pristine (110) facet of Ta, ordered monolayer of the sulfonic acid C10H5F17O3S (R-SO3H → RSO3* + ½ H2, R = 1H,1H,2H,2H-perfluorodecyl), molecular coverage 3.72 nm⁻², 2 per periodic cell / optB88-vdW on rev-vdW-DF2 geometries (remark: not checked against measurements) / reaction energy per molecule relative to the uncoated surface and gas-phase molecules (negative = favorable) -3.74 eV
pristine GaN(10-10), ordered monolayer of the thiol C6H5F9S (R-SH → RS* + H*, R = 1H,1H,2H,2H-perfluorohexyl, H* on a surface anion), molecular coverage 2.43 nm⁻², 2 per periodic cell / BEEF-vdW on rev-vdW-DF2 geometries (remark: not checked against measurements) / reaction energy per molecule relative to the uncoated surface and gas-phase molecules (negative = favorable) -2.92 eV
pristine (111) facet of Ni, ordered monolayer of the amine C8H19N (R-NH2 → RNH2*, R = octyl), molecular coverage 5.5 nm⁻², 2 per periodic cell / r2SCAN+rVV10 on rev-vdW-DF2 geometries (remark: not checked against measurements; not every molecule is bonded to the surface) / reaction energy per molecule relative to the uncoated surface and gas-phase molecules (negative = favorable) -1.44 eV
bare TiN(100), ordered monolayer of the alcohol C18H38O (R-OH → RO* + ½ H2, R = octadecyl), 3.2 molecules per nm², 2 per cell / optB88-vdW on rev-vdW-DF2 geometries (remark: not checked against measurements) / reaction energy per molecule relative to the uncoated surface and gas-phase molecules (negative = favorable) -3.42 eV
unpassivated (110) face of rutile-structured SnO2, ordered monolayer of the thiol C6H5F9S (R-SH → RS* + H*, R = 1H,1H,2H,2H-perfluorohexyl, H* on a surface anion), molecular coverage 2.33 nm⁻², 1 per periodic cell / optB88-vdW on rev-vdW-DF2 geometries (remark: not checked against measurements; sensitive to the slab's thickness) / reaction energy per molecule relative to the uncoated surface and gas-phase molecules (negative = favorable) -2.62 eV
pristine (111) facet of Ir, ordered monolayer of the sulfonic acid C6H6O3S (R-SO3H → RSO3* + ½ H2, R = phenyl), molecular coverage 3.93 nm⁻², 2 per periodic cell / BEEF-vdW on rev-vdW-DF2 geometries (remark: not checked against measurements; a thicker slab probably binds a little more strongly) / reaction energy per molecule relative to the uncoated surface and gas-phase molecules (negative = favorable) -0.75 eV
pristine (111) facet of Pt, ordered monolayer of the sulfonic acid C12H26O3S (R-SO3H → RSO3* + ½ H2, R = dodecyl), molecular coverage 5 nm⁻², 1 per periodic cell / BEEF-vdW on rev-vdW-DF2 geometries (remark: not checked against measurements; includes a rearrangement of the surface) / reaction energy per molecule relative to the uncoated surface and gas-phase molecules (negative = favorable) -0.57 eV
pristine (110) facet of Cu, ordered monolayer of the phosphonic acid C8H19O3P (R-PO(OH)2 → RPO3H* + ½ H2, R = octyl), molecular coverage 3.19 nm⁻², 2 per periodic cell / r2SCAN+rVV10 on rev-vdW-DF2 geometries (remark: not checked against measurements; a thicker slab binds a little more weakly) / reaction energy per molecule relative to the uncoated surface and gas-phase molecules (negative = favorable) -2.73 eV